DFT results

Calculations on CsKCo2Cl8 (P-1) with HSE06 yield a calculated minimum direct band gap of 2.57 eV.

With HSE06, we obtain for H3S2 (P1) a calculated minimum direct band gap of 5.00 eV and a calculated band-gap energy (incl. SOC) of 4.65 eV.